Computed values

formula  symmetry  method  11 component of the elastic stiffness tensor in Voigt notation [GPa]  12 component of the elastic stiffness tensor in Voigt notation [GPa]  13 component of the elastic stiffness tensor in Voigt notation [GPa]  22 component of the elastic stiffness tensor in Voigt notation [GPa]  23 component of the elastic stiffness tensor in Voigt notation [GPa]  33 component of the elastic stiffness tensor in Voigt notation [GPa]
erbium cobalt carbide ErCoC2  Amm2  DFT-r2SCAN  242  82.1  101  433  190  358